Calculated properties

Task: estimate the CCSD(T)//ωB97X-D3(BJ) result for the gas-phase dissociation GeEt2Cl2 → GeEtCl2 + C2H5 (remark: not checked against measurements).
Answer: dissociation energy at 0 K 3.32 eV

Task: estimate the r²SCAN result for an In atom (with a share of the trapped electrons; neighbours O at 2.16, 2.20 and 2.28 Å; nearest metal Ga at 2.83 Å; 2.54 Å from the defect) at interstitial H (charge -1; as a hydroxyl; nearest metals Ga at 2.4 Å, Ga at 2.5 Å, In at 2.5 Å, Ga at 3.3 Å and Ga at 3.5 Å) in amorphous In-Ga-Zn oxide (In:Ga:Zn = 1:4:1) (remark: not checked against measurements; a learned potential made the glass; the structure isn't a minimum in HSE06; metals trap two of the electrons, and in HSE06 such forms are almost never as stable as charge +1; includes a lasting rearrangement of the glass; without the cell's charged background, about 0.2 eV higher per unit of positive charge; with the core hole its sign may differ).
Answer: initial-state contribution to the In 1s binding energy shift from the average over In atoms in the defect-free film 0.06 eV and change in the atom's initial-state In 1s binding energy on introducing the defect -0.53 eV

Task: estimate the r2SCAN + one-dimensional multiphonon theory with HSE06 coupling result for interstitial Ni in alpha-Al2O3 [R-3c] (net spin 2 μB at charge +2 and 1 μB at charge +1) (remark: from an extrapolated curve; other routes probably dominate; depends on where the coupling is taken; such values missed their lab check badly, and real capture can be far faster).
Answer: direct multiphonon electron capture cross-section at 300 K, charge state +2 6.9e-18 cm²

Q: What does r²SCAN give for AlAs (F-43m) with O on 3.12% of the As sites (6.8×10²⁰ cm⁻³) (periodic array of neutral dopants, at the undoped r2SCAN lattice, site symmetry 3m, no spin-orbit coupling) (remark: not checked against measurements)?
A: The zone-folding-corrected conduction-band group velocity relative to the undoped band's, at the Fermi level that one electron per dopant would give is 0.86, the conduction-band spectral weight after unfolding, at the energy one electron per impurity atom would reach is 70 %, the O character of the conduction band at the Fermi level corresponding to one electron per dopant is 1.7 % and the host CB weight on the substitution site before doping (at EF for one electron per dopant) is 1.3 %.

Q: What does LAK with a full core hole on r2SCAN geometries give for an O atom (neighbours Ga at 1.81 Å (which has 4 O), In at 2.11 Å (5 O), In at 2.13 Å (5 O)) in amorphous oxide with a metal composition of In:Ga:Zn = 2:1:1 (no defects, quench #5, broadening = 1 eV, energy calibrated to expt. ZnO peak) (remark: such values missed their lab check; a learned potential made the glass)?
A: The E_onset (O K-edge, σ = 0.25 Mb) is 531.76 eV, the center of mass of the O K-edge XAS spectrum between 528 and 548 eV is 538.67 eV, the oxygen K-edge absorption peak energy (1st of 3 peaks) is 533.0 eV, the energy of the 2nd of 3 peaks in the O K-edge XANES is 538.0 eV and the energy position of peak 3 of 3 in the O K-edge absorption spectrum is 543.4 eV.

Task: estimate the B3LYP-D4/C-PCM result for the second intermediate in the aqueous cleavage of the Si-N bond of Si(OSiH3)2(NH2)-NHSiH3 (a cluster model of silicon oxynitride) by HF with H3PO4 (3 further explicit waters, etchant at 1 mol/L, its parts already together, associative path; at this point: adduct).
Answer: internuclear distance of the scissile Si–N bond to the leaving group 1.965 Å

Q: What does HISS give for the F–H complex (F_O–H_i) in alpha-quartz silicon(IV) oxide [P3221] (spin magnetic moments of 1 and 0 μB in charge states +1 and 0, respectively) (remark: one charge is never the lowest (negative U))?
A: The ΔQ in the one-dimensional configuration coordinate diagram (+1/0) is 5.58 amu^½ Å and the peak atomic displacement for the +1/0 charge-state pair is 0.78 Å.

Task: estimate the HSE06 ΔSCF on r2SCAN geometries result for a metal with a share of the trapped electrons at an O vacancy holding one H (charge -1; with two electrons trapped on metals) in amorphous ternary oxide containing gallium and zinc in a mole ratio of 1 to 5 (remark: not checked against measurements; a learned potential made the glass; some sites may ionize in a larger cell; most sites are probably less stable than at charge +1).
Answer: 1σ spread of the Ga 2p core-level binding-energy shift over 14 sites where that atom is Ga 0.25 eV

Task: estimate the HSE06 ΔSCF result for an Al atom (bonded to 3 N at 1.80 to 1.82 Å; 2.4 Å from the defect's centre; 3.3 Å into the Al0.25Ga0.75N from the interface at the Ga face (0001) of Al0.25Ga0.75N) at an N vacancy (charge +3; 4.0 Å into the Al0.25Ga0.75N from the interface at the Ga face (0001) of Al0.25Ga0.75N) in a stack of Al2O3-on-Al0.25Ga0.75N heterostructure with (0001) substrate orientation (remark: atoms' shifts narrowly missed their lab check; one small model of the interface; the glass has partly ordered; the frozen core made Al's shifts 12% off in test molecules).
Answer: Al 2p CLS vs. the same atom with the defect absent 1.90 eV

Task: estimate the r2SCAN+rVV10 result for the reaction SiH3Cl(g) → SiH2Cl* + H* (dissociative adsorption; SiH2Cl goes to the Ge atom and H to the Sn atom) at the two atoms of one dimer (bare Ge and bare Sn) on otherwise H-passivated Ge(001)-2×1 surface (lateral cell area of 2.56 nm²) (remark: this method missed its lab check on barriers).
Answer: transition-state energy relative to the adsorbed state 0.81 eV, ΔETS with reactants at infinite separation as reference 0.36 eV, energy barrier of the reverse step 1.74 eV and effective energy barrier (largest climb from any state to any later state on the path) 0.81 eV

Q: What does transition-state theory on r2SCAN+rVV10 give for the reaction Mg-O + H2 → Mg-H + H-O of one molecule with one Mg-O bond in MgSiO3 glass (one representative scissile bond (1.99 Å), attacked Mg centre bound to 5 O, leaving-group O bound to 1 Si and 2 Mg at 121° and 145° to the scissile bond) (remark: not checked against measurements; a learned potential made the glass; other bonds change too; the search is unsure in glasses with a metal; the attacked bond doesn't fully break; a higher saddle may lie on the way; no tunnelling or back reaction)?
A: The intrinsic rate constant at 400 °C with the molecule in place at the bond (log10 of the value in s⁻¹) is -0.9, the log10(r/s⁻¹) for the per-bond rate r at 400 °C and an equilibrium gas pressure of 1 bar is -9.2, the intrinsic rate constant at 900 °C with the molecule in place at the bond (log10 of the value in s⁻¹) is 4.7 and the log10(r/s⁻¹) for the per-bond rate r at 900 °C and an equilibrium gas pressure of 1 bar is -2.5.

Task: estimate the LAK on r2SCAN+rVV10 geometries result for rhenium-doped 2H-MoS2 (P63/mmc) at a doping level of 5.8×10²⁰ atoms/cm³ (3.12% Mo-site substitution) (non-SOC calculation, bulk layered phase, ordered array of charge-neutral dopants, undoped lattice constants from r2SCAN+rVV10) (remark: not checked against measurements).
Answer: total magnetization per dopant atom 0.73 Bohr magnetons, on-site magnetic moment of rhenium 0.29 Bohr magnetons and local magnetic moment on the neighbors of Re 0.02 Bohr magnetons